First-principles data

## AgS2 [Cc, no. 9], neutral vacant S site (site 4 of 4), 36-atom supercell, S-rich conditions
DFT-HSE06 results
remark: doubtful: it includes the strain energy of another functional's geometry
formation energy: 0.3 eV

## Ru2RhCo3Al6 [Pm], neutral Co vacancy (site 1 of 3), 36-atom cell, from the pure elements
PET-OMat-S (machine-learned potential) results
formation energy: 1.5 eV

## Co2In3 [P-3m1], neutral Co vacancy, 30-atom cell, In-rich
MACE-MPA-0 (machine-learned potential) results
formation energy: -0.1 eV

## RuRhPt2Al4 [P4mm, no. 99], neutral vacant Pt site (next to 8 Al, 5 Pt and 1 Ru), 32-atom supercell, referenced to the pure elements
DFT-HSE06 results
remark: doubtful: it includes the strain energy of another functional's geometry
formation energy: 2.1 eV

## Sr2TiPd3As4 [P-4m2, no. 115], neutral Pd-on-Ti antisite defect, 40-atom supercell, referenced to the pure elements
DFT-HSE06 results
remark: doubtful: it includes the strain energy of another functional's geometry
formation energy: 0.5 eV

## ScZrCu10 [Pmmm, no. 47], neutral vacant Cu site (site 1 of 5), 24-atom supercell, referenced to the pure elements
r2SCAN+SOC results
remark: doubtful: it includes the strain energy of another functional's geometry
formation energy: 1.1 eV

## Mg15Sb [P-6m2, no. 187], neutral Ar at an interstitial site, 48-atom supercell, Sb-rich conditions
PET-OMat-S (machine-learned potential) results
formation energy: 2.8 eV

## V12CuGe3 [Pmmm, no. 47], neutral Cu-on-vanadium antisite defect (site 3 of 5), 32-atom supercell, referenced to the pure elements
DFT (LDA) results
remark: doubtful: it includes the strain energy of another functional's geometry
formation energy: 0.6 eV